Calculated properties

Task: estimate the DFT (r2SCAN) result for polar orthorhombic (Pca21) Hf0.5Zr0.5O2 with La on 6.25% of the cation sites and P on 6.25% of the cation sites (stress-free, one quasi-random Hf14Zr14La2P2O64 cell, lowest unconstrained path found for polarization reversal in 32 formula units) (remark: not checked against measurements; the polar phase is strongly distorted; a more distorted form of the stress-free polar phase is lower; the path passes a structure below both polar states; its saddle is one of uniform reversal).
Answer: transition-state energy for polarization switching, relative to the initial polar state 4.9 meV per formula unit

Q: What does HSE06 on r2SCAN+rVV10 geometries give for wurtzite Zn0.67Mg0.33O with Zr on 4.17% of the cation sites and compensating vacancies on 4.17% of the cation sites (stress-free, one quasi-random Zn28Mg16Zr2O48 cell, uniform polarization reversal through the layered hexagonal structure) (remark: not checked against measurements)?
A: The transition-state energy for polarization switching, relative to the initial polar state is 29.0 meV per formula unit.

Task: estimate the DFT (r2SCAN) result for polar Pca2₁ ZrO2 with cation-site Y and anion-site H fractions of 6.25% and 3.12% respectively (zero stress, single Zr30Y2O62H2 SQS, lowest-energy unconstrained switching path found, 32 f.u. reversed) (remark: not checked against measurements; its saddle is one of uniform reversal).
Answer: transition-state energy for polarization switching, relative to the initial polar state 37.2 meV per formula unit

Q: What does r2SCAN+rVV10 give for Pca2₁ ZrO2 with Y on 6.25% and W on 3.12% of the cation sites (zero stress, single Zr29Y2WO64 SQS, lowest-energy unconstrained switching path found, 32 f.u. reversed) (remark: not checked against measurements)?
A: The transition-state energy for polarization switching, relative to the initial polar state is 23.5 meV per formula unit.